Simulation summary

crystal & space group & system & method & ΔE$_{sub}$ [eV] \\
\hline
ZrSnS2Te2 & - & Sb substituting for S (next to 2 Sn and 1 Zr) in a sheet, 1 in 12 & SevenNet-0 (machine-learned potential) & 1.01 \\
Ta$_3$W$_2$Mo$_3$ & R$\bar{3}$m, rhombohedral & scandium replacing tantalum (Sc$_{\mathrm{Ta}}$), 1 in every 12 substituted & DFT (PBEsol) & 1.18 \\